First-principles data

Formula & Case & Theory & Remark & Segregation energy from the film's middle (negative if favorable) [eV per Y] \\
\hline
freestanding (-111)-oriented monoclinic ZrO$_2$ (P21/c) thin film with a thickness of 6 cation layers & without passivation, 1 Y at Zr sites and 1 H interstitials per 44 Å² cell, dopants in the outermost cation layer & r²SCAN+rVV10 & this method missed its lab check & -1.591 \\